First-principles data

crystal & symmetry & system & method & result \\
\hline
GeSi2N4 & P21/m & +1% biaxial strain in the (010) plane & DFT-PBEsol & maximum first-shell Si–neighbour separation r_max 1.758 Å \\
monoclinic PbSi₃C₂Ge₂ & No. 8 & (001) biaxial strain, ε = +0.5% & DFT-PBEsol & maximum first-shell Si–neighbour separation r_max 1.954 Å; lattice strain perpendicular to the (001) planes -0.310 % \\
orthorhombic Sn₂PbSi & No. 25 & (001) biaxial strain, ε = +0.75% & DFT-PBE & maximum first-shell Si–neighbour separation r_max 2.761 Å; lattice strain perpendicular to the (001) planes -0.748 % \\
monoclinic ordered Sn₀.₂₅Si₁.₂₅Ge₀.₅C & No. 8 & (010) biaxial strain, ε = +1.5% & DFT (r2SCAN) & maximum first-shell Si–neighbour separation r_max 2.292 Å; lattice strain perpendicular to the (010) planes -0.863 % \\